Cd₃₁CmPTe₂₃S₈ (Cm, monoclinic) by DFT-r2SCAN → crystal density 5.57 g/cm3, energy above the lowest-energy combination of other phases 39 meV atom⁻¹, cohesive energy 2.44 eV per atom